{"compound": "Lu₄CGa₂", "space_group": "I4/mmm", "method": "DFT-PBEsol", "bulk elastic modulus [GPa]": 77}
{"compound": "Na₂ScTiO₄", "space_group": "P2/m", "system": "+2.4% (001) biaxial strain, out-of-plane dimension fixed", "method": "DFT-HSE06", "theoretical band gap [eV]": 2.29}
{"compound": "Co₄Pd₃Ni₃", "space_group": "P3m1", "system": "uniaxial strain ∥ [112̄0]: +2%", "method": "vdW-DF2", "density of states within about 0.2 eV of the Fermi energy [states/eV per atom]": 1.143, "spin polarization P close to the Fermi level [%]": -71.73, "largest atomic spin magnetic moment [μ_B]": 1.804}
{"compound": "TiPt₂S₄Te₂", "space_group": "C2/m", "method": "DFT (LDA)", "remark": "doubtful: it includes the strain energy of another functional's geometry", "enthalpy of formation [eV per atom]": -0.59}
{"compound": "Mo₄AgGeC₂", "space_group": "P6̄m2", "method": "MACE-MPA-0 (machine-learned potential)", "elastic modulus C44 [GPa]": 72.50, "Poisson's ratio νH in the Hill approximation": 0.334, "vL (polycrystal) [km/s]": 5.368, "polycrystalline shear wave velocity [km/s]": 2.683, "θD^el [K]": 377.2}
{"compound": "Ti₃Co₂NiSi₃", "space_group": "Amm2", "method": "MACE-MPA-0 (machine-learned potential)", "wavenumber of the lowest-lying optical phonon at the Brillouin zone centre (negative if imaginary) [cm-1]": 117.9}
{"compound": "IrCuMgGa", "space_group": "I4̄m2", "method": "PET-MAD-S 1.6 (machine-learned potential)", "wavenumber of the lowest-lying optical phonon at the Brillouin zone centre (negative if imaginary) [cm-1]": 112.6}
{"compound": "V5Te4", "space_group": "I4/m", "system": "at 3 GPa", "method": "DFT-HSE06", "remark": "doubtful", "magnetic moment per atom [μB per atom]": 1.00}
{"compound": "Pb₂SnTiO₆", "space_group": "Fm3̄m", "method": "DFT-PBEsol", "V/N [A^3/atom]": 12.8}
{"compound": "PtCoNi₂B₄", "space_group": "Pm", "method": "DFT-PBEsol", "V/N [A^3/atom]": 8.5}
{"compound": "VAu2", "space_group": "Cmcm", "system": "+1.2% biaxial strain in the (010) plane", "method": "DFT-r2SCAN", "remark": "doubtful", "strain energy per atom [meV/atom]": 4.293, "avg. in-plane stress (+ = tension) [GPa]": 3.256}
{"compound": "Hg₆TeS₃Se₂", "system": "isolated sheet", "method": "DFT-r2SCAN", "remark": "doubtful", "ionization energy [eV]": 5.41}
{"compound": "LaCrCl₂F₄", "space_group": "I4/mmm", "system": "under biaxial strain of +1% in the (001) plane", "method": "r²SCAN+rVV10", "largest atomic spin magnetic moment [μ_B]": 2.546, "orbital moment m_orb of the most strongly magnetic element [μ_B]": -0.030, "strain energy per atom [meV/atom]": 2.783, "avg. in-plane stress (+ = tension) [GPa]": 1.906}
{"compound": "K₂ZrTaO₆", "space_group": "Fm3̄m", "method": "DFT (LDA)", "wavenumber of the lowest-lying optical phonon at the Brillouin zone centre (negative if imaginary) [cm-1]": 127.7}
{"compound": "RhNiAl", "space_group": "P3m1", "method": "DFT-HSE06", "remark": "doubtful", "enthalpy of formation [eV per atom]": -0.24}
{"compound": "Ba₂Cu₂ZnO₂S₂", "space_group": "I4/mmm", "system": "at the lattice parameters of Sr₂Cu₂ZnO₂S₂", "method": "DFT-HSE06", "remark": "doubtful: two programs disagree under PBEsol", "theoretical band gap [eV]": 2.62}